Computed values

Pb4SnTe5(100) slab (Immm), 4.5 Å slab / PBEsol / ionization energy 4.5 eV